With GGA-PBEsol, we obtain for Pb2Pt3TeS in R3m, no. 160 (biaxial ε∥ = -1.5%, (0001) plane) a computed energy band gap of 0.00 eV. Calculations on Cs4MnAs2Cl12 in R-3m (-1.5% uniaxial strain along [1-100]) with GGA-PBEsol yield a computed energy band gap of 1.66 eV. With HSE03, we obtain for the zirconium titanium oxide ZrTi3O8 in P2, no. 3 (+1.6% axial strain along [001] at fixed cross-section) a computed energy band gap of 3.99 eV. With r²SCAN, we obtain for SbFeO3 in R3m, no. 160 a computed energy band gap of 1.75 eV.